We ran GGA-PBEsol on LaRh$_{2}$Sn$_{2}$ (space group P4/nmm, tetragonal) and found that its formation energy per atom is -0.7 eV atom⁻¹.